Simulation summary

Q: What does r2SCAN+rVV10 with HSE06 band edges give for a substitutional F impurity at the O site (F$_{\mathrm{O}}$) in C$_{2}$H$_{6}$O$_{2}$ (space group P2$_{1}$2$_{1}$2$_{1}$) (site 4a at 0.23 0.51 0.65, in equilibrium with the phases into which the crystal would decompose)?
A: The formation energy with Fermi level in mid gap is 0.68 eV.

Task: estimate the r2SCAN with HSE06 band edges result for a substitutional Mg impurity at the Tb site (Mg$_{\mathrm{Tb}}$) in M-terbium orthotantalate (in the growth that favours it most) (remark: further charges may be stable).
Answer: formation energy with Fermi level in mid gap 0.61 eV